Task: estimate the r2SCAN molecular dynamics result for the recoil ejection of SiCl3 from the surface of H/Si(111) (initially one H atop each surface Si) with 3.5 × 10¹⁴ cm⁻² of added HCl (center-of-mass impulse on SiCl3 along the outward normal, with its Si atom 1.10 Å below the highest atom and 1 Si-Si bond to the substrate, cell area 1.15 nm², T = 0 K) (remark: this method missed its lab check on differences between elements' cohesive energies; the threshold for a recoil of one of its atoms alone could be quite different).
Answer: threshold recoil energy 3.77 eV and ratio of the threshold recoil energy Tth to the fixed-atom removal energy E_rem 1.35